Computed values

MACE-MPA-0 (machine-learned potential) run on Hf3ZrC2N2 in Pm, No. 6, +1% [001] uniaxial strain finished: elastic strain energy = 1.637 meV/atom, uniaxial tensile stress (negative in compression) = 4.311 GPa
DFT-PBEsol run on La2Se2HI in Pmm2, No. 25, +2% (100) biaxial strain finished: elastic strain energy = 4.592 meV/atom, average in-plane normal stress (+ tensile, − compressive) = 1.349 GPa
PET-OMat-S (machine-learned potential) run on CoPt4Pd3Si8 in Pm, No. 6, +3.6% [100] uniaxial strain, lateral dimensions fixed finished: elastic strain energy = 12.74 meV/atom, uniaxial tensile stress (negative in compression) = 7.353 GPa
rigid-ion Morse (force field) run on orthorhombic barium orthosilicate in Pnma, No. 62, +1.5% (010) biaxial strain finished: elastic strain energy = 3.003 meV/atom, average in-plane normal stress (+ tensile, − compressive) = 1.890 GPa